First-principles data

## LiB13C2 [Imma]
DFT-HSE06 results
calculated band-gap energy: 3.39 eV

## FeCo₂CuN [P4/mmm, no. 123]
DFT-r2SCAN results
G-modulus: 88.2 GPa
Young modulus: 231 GPa
Poisson's ratio σ: 0.31
crystal density: 7.97 g/cm3
B: 199 GPa
universal anisotropy index (5G_V/G_R + K_V/K_R − 6): 0.91